Calculated properties

| Compound | Symmetry | System | Method | Remark | Result |
|---|---|---|---|---|---|
| orthorhombic ordered Cs₀.₅Na₀.₅C | Pbcm, No. 57 | Si atom occupying a C lattice site (5-fold site), on 1 of 16 sublattice sites | PET-OMat-S+D3(BJ) (machine-learned potential) | - | energy of substitution 1.37 eV |
| triclinic Zn₂Ag₁₀Ba | P1̄, No. 2 | neutral missing Zn atom, 26-atom supercell, referenced to the pure elements | rev-vdW-DF2 | doubtful: it includes the strain energy of another functional's geometry | formation enthalpy 0.93 eV |
| rhombohedral CuSr(112̄0) slab | R3̄m, No. 166 | 6.4 Å thick film | DFT (PBEsol) | - | surface energy σ 0.70 J m-2 |
| Pt3Zn2 | R-3m | (0001) surface, 10.6 Å film | r2SCAN meta-GGA | - | electron work function 5.07 eV |